DFT results

Within r2SCAN, tetragonal Ag2BeSnTe4 (silver beryllium tin telluride) [I-4] is found to have a volume of 30.3 Å³/atom.
Ca3Sc2S5 [P63/mmc] was studied in r²SCAN, for the best-conducting or the mean polarisation (remark: above a zero of ε1 at 0.35 eV that is too damped to count), where its energy of the lowest plasmon for the best-conducting or the mean polarisation equals 11.45 eV.
The (10-10) face of hexagonal intermetallic Au3Hg [P63/mmc] was studied in r2SCAN, where its surface energy equals 0.55 J/m2.
orthorhombic GaAlO3 (gallium aluminum oxide) [Pna21] was studied in r2SCAN (remark: without LO-TO splitting), where its top optical phonon equals 855 cm-1.
triclinic Tl3InNb4O8F8 [P1] was studied in r²SCAN+rVV10, where its volume equals 15.4 Å³/atom.
Within r²SCAN+rVV10, the (11-20) surface of NaCuS [R3m] is found to have an ionization energy of 2.68 eV.
Within r²SCAN+rVV10, monoclinic RbInSb4 (rubidium indium antimonide) [C2] is found to have a volume of 38.0 Å³/atom.
Within r²SCAN+U, tetragonal ThNpO4 (thorium neptunium oxide) [P4/mmm] is found to have a theoretical least direct gap of 1.77 eV.
hexagonal Mg2BiN (magnesium bismuth nitride) [P63/mmc] was studied in r2SCAN, where its net moment equals 0.00 μB/atom.
Within r²SCAN+U, rhombohedral AlCr(BO3)2 [R-3] is found to have a volume of 8.3 Å³/atom.
Within HSE06, tetragonal K4AgTe3 (potassium silver telluride) [I4/mcm] is found to have a theoretical band gap of 0.00 eV.
The (10-17) face of rhombohedral Hf2Zr2Os2PdPtSb4 [R3m] was studied in r2SCAN (remark: may be polar), where its surface energy equals 1.74 J/m2.
monoclinic MgHf2N3 (magnesium hafnium nitride) [C2/m] was studied in PBEsol, where its phonon-limited resistivity at 300 K equals 20.8 μΩ cm.
Within r2SCAN, Mg(BF4)2 [P-3m1] (remark: without LO-TO splitting) is found to have a top optical phonon of 1241 cm-1.
Within HSE06, monoclinic CsHgGaTe3 (cesium mercury gallium telluride) [C2/c] is found to have a theoretical least direct gap of 1.63 eV.
tetragonal LiGa2AsTe2 [I-4m2] was studied in r²SCAN+rVV10, where its volume equals 26.7 Å³/atom.